First-principles data

Formula & Space group & Functional & Inverse screening length μ [Å⁻¹] \\
\hline
HgBeS$_2$ & I$\bar{4}$2d, #122 & a fit to the RPA's screening (on r2SCAN's bands) & 1.29 \\